Cr4NbTi in #216
functional: LDA
volume: 12.9 Å^3/atom

Rb2In2PbSn in P4mm
functional: MACE-MPA-0 (machine-learned potential)
volume: 38.2 Å^3/atom

FeCoSi2 in C2/m
functional: PBEsol
volume: 10.3 Å^3/atom

Ga3AlSc4 in #8, at 20 GPa
functional: HSE06
volume: 16.6 Å^3/atom